Simulation summary

* tetragonal LiBa₄CuO₁₀C₂ [I-42m]: r2SCAN+U elongation of the equilibrium shape 1, flatness of the equilibrium shape 1.07, share of the equilibrium shape on its main form of face 51 %, mean surface energy of the equilibrium shape 0.64 J/m², formation energy of a 5 nm particle -2.306 eV per atom, sphericity of the equilibrium shape 0.92
* C49 HfSi2 [Cmcm]: DFT-r2SCAN elongation of the equilibrium shape 1.02, flatness of the equilibrium shape 1.19, share of the equilibrium shape on its main form of face 27.9 %, mean surface energy of the equilibrium shape 1.57 J/m², formation energy of a 5 nm particle -0.360 eV per atom, sphericity of the equilibrium shape 0.95